First-principles data

Formula; System; Theory; Remark; Ce dopant segregation energy referenced to the mid-film position, negative for favorable segregation [eV per Ce]
a free-standing (100) film of 6 cation layers cut from polar orthorhombic (Pca21) HfO2; polar axis c, 1×2 cell, bare, doped with 1 Ce for Hf per 51 Å² cell, dopants in the outermost cation layer; r2SCAN+rVV10; "this method missed its lab check; includes a lasting rearrangement of the host"; -1.009